First-principles data

Co₃Cu₃Sn₂ in R3̄m, No. 166 was studied in PET-OMat-S (machine-learned potential), where its minimum optical phonon frequency ω_min at the Γ point (imaginary modes negative) equals 34.42 cm-1.

Al₂CS in R3m, No. 160 was studied in SevenNet-l3i5+D3(BJ) (machine-learned potential), where its minimum optical phonon frequency ω_min at the Γ point (imaginary modes negative) equals 134.6 cm-1.

Within MACE-MPA-0 (machine-learned potential), CaSeO4 in Cmcm is found to have a minimum optical phonon frequency ω_min at the Γ point (imaginary modes negative) of 53.63 cm-1.

Within PBE, ScInO3 in R32 is found to have a minimum optical phonon frequency ω_min at the Γ point (imaginary modes negative) of 148.5 cm-1, an average high-frequency dielectric constant of 4.772, an isotropically averaged refractive index n(λ → ∞) of 2.185 and an optical anisotropy Δn (ne − no) of -0.081.

Within LDA, WC-type niobium mononitride (+1% equibiaxial strain in (0001), other strain components zero) is found to have a minimum optical phonon frequency ω_min at the Γ point (imaginary modes negative) of 518.4 cm-1.

AuLiO in I4/mmm, No. 139 was studied in PBE+D3, where its minimum optical phonon frequency ω_min at the Γ point (imaginary modes negative) equals 45.03 cm-1.

Co₂Mn₃Ni in P4/mmm, No. 123 was studied in MEAM (force field), where its minimum optical phonon frequency ω_min at the Γ point (imaginary modes negative) equals 127.9 cm-1.

As₅Ga₄In in R3m, No. 160 was studied in PET-OMat-S (machine-learned potential), where its minimum optical phonon frequency ω_min at the Γ point (imaginary modes negative) equals 35.12 cm-1.

Within PBEsol, B20 cobalt monosilicide is found to have a minimum optical phonon frequency ω_min at the Γ point (imaginary modes negative) of 202.8 cm-1.

alpha-nickel monosulfide in P6₃/mmc, No. 194 was studied in CHGNet 0.3.0 (machine-learned potential), where its minimum optical phonon frequency ω_min at the Γ point (imaginary modes negative) equals -150.9 cm-1.

H₄MgO₄Zn in P2/m, No. 10 ((100) plane strained biaxially by +2.4%) was studied in PBE+D3(BJ), where its minimum optical phonon frequency ω_min at the Γ point (imaginary modes negative) equals 142.8 cm-1, its average high-frequency dielectric constant equals 3.003 and its isotropically averaged refractive index n(λ → ∞) equals 1.733.

CrN₃Ti₂ in C2/m, No. 12 was studied in PET-OMat-S (machine-learned potential), where its minimum optical phonon frequency ω_min at the Γ point (imaginary modes negative) equals -27.02 cm-1.

Within PBEsol, MoW in Cmmm, No. 65 is found to have a minimum optical phonon frequency ω_min at the Γ point (imaginary modes negative) of 144.5 cm-1.

Within SevenNet-0 (machine-learned potential), AgCuLi₂S₂ in P6̄m2, No. 187 is found to have a minimum optical phonon frequency ω_min at the Γ point (imaginary modes negative) of -93.06 cm-1.

Within PBEsol, rhombohedral germanium monotelluride (+1.6% equibiaxial strain in (0001), other strain components zero) is found to have a minimum optical phonon frequency ω_min at the Γ point (imaginary modes negative) of 66.95 cm-1.

Within PET-OMAD-S+D3(BJ) (machine-learned potential), Mo₃S₆Te₂W in Imm2, No. 44 is found to have a minimum optical phonon frequency ω_min at the Γ point (imaginary modes negative) of 33.38 cm-1.

Within PBE, quartz (silicon dioxide) in P3₂21, No. 154 ((0001) plane strained biaxially by -1%) is found to have a minimum optical phonon frequency ω_min at the Γ point (imaginary modes negative) of 116.2 cm-1, an average high-frequency dielectric constant of 2.442, an isotropically averaged refractive index n(λ → ∞) of 1.563 and an optical anisotropy Δn (ne − no) of 0.013. Experiment gives unstrained SiO2 (quartz, P3121) a refractive index of 1.55 (visible range) and a size of the birefringence of 0.009 (amethyst quartz). Experiment gives unstrained SiO2 (α-quartz, P3121) an electronic permittivity of 2.4.

Within LDA, AsMg₂PZn in P3m1, No. 156 is found to have a minimum optical phonon frequency ω_min at the Γ point (imaginary modes negative) of 128.0 cm-1.

Within EAM (force field), hcp elemental silver ((0001) plane strained biaxially by -1%) is found to have a minimum optical phonon frequency ω_min at the Γ point (imaginary modes negative) of 64.90 cm-1.

Within PET-OMat-S+D3(BJ) (machine-learned potential), CdNa₂Se₂ in Ibam, No. 72 is found to have a minimum optical phonon frequency ω_min at the Γ point (imaginary modes negative) of 49.85 cm-1.

C₄HfNbW₂ in Pmm2, No. 25 was studied in MACE-MPA-0 (machine-learned potential), where its minimum optical phonon frequency ω_min at the Γ point (imaginary modes negative) equals 109.4 cm-1.

ZnPbSeTe in P3m1 was studied in WC, where its minimum optical phonon frequency ω_min at the Γ point (imaginary modes negative) equals 16.18 cm-1.

fluorite magnesium difluoride in Fm3̄m, No. 225 (uniaxial strain ε = -3% along [110]) was studied in PBEsol, where its minimum optical phonon frequency ω_min at the Γ point (imaginary modes negative) equals 206.2 cm-1.

Within r²SCAN, a nanosheet of MoSeTe is found to have a minimum optical phonon frequency ω_min at the Γ point (imaginary modes negative) of 87.86 cm-1.